Computed values

With r2SCAN+rVV10, we obtain for a surface N atom (bonded to 3 Al, and to Hf of the adsorbate; level with the adsorbate-free surface's top heavy atom) beside intact adsorbed Hf(NMe2)4 on clean (10-10) surface of AlN (coverage = 0.59/nm2) (remark: partly dissociated, with a bond stretched by over 18%) a shortest N–Al bond of 1.86 Å, a longest N–Al bond length of 1.89 Å and a r(N_surf–Hf_ads) of 2.24 Å.